Simulation summary

compound; symmetry; functional; volume [Å³/atom]
Au2InAlTe4; I-4; r²SCAN; 31.6